First-principles data

SevenNet-l3i5 (machine-learned potential) gives Ca2GaTaO6 (I4/m) an enthalpy of formation of -2.74 eV/atom.
SOGGA predicts that hexagonal ReFe$_6$Ge$_6$ (P6/mmm, hexagonal) has an average DOS within approximately ±0.4 eV of the Fermi level of 0.882 states/eV per atom, a degree of spin polarisation around E$_F$ of -27.38 % and a largest single-site spin moment (m$_{max}$) of 1.981 μB.
r2SCAN+D3(BJ) predicts that LaZnGeI (R-3m) (+1.2% biaxial strain in the (0001) plane) has a theoretical electronic band gap of 0.81 eV.
HSE06+D3 gives triclinic C$_{10}$H$_2$F$_4$O$_2$Te (P-1, triclinic) a mean atomic volume of 12.8 Å^3/atom.
PET-OMAD-S (machine-learned potential) predicts that Ba2MgWO6 (P4/mmm) (P4/mmm order with 33% unlike pairs) has an E − E(Fm-3m ordering) of 188.7 meV/atom.
LDA gives Mg2HfO4 (C2/m) an electron effective mass of 0.51 m₀.
r2SCAN gives tetragonal MnAl$_2$ (P4/mmm, tetragonal) (magnetic ordering: 120° spiral) (remark: doubtful) a mean atomic volume of 16.2 Å^3/atom.
PBEsol predicts that CaZn3In (I4mm) (-1% biaxial strain in the (100) plane) has an average DOS within approximately ±0.2 eV of the Fermi level of 0.413 states/eV per atom, a total energy per atom referenced to zero strain of 1.121 meV/atom and a ⟨σ$_∥$⟩ (tension positive) of -0.879 GPa.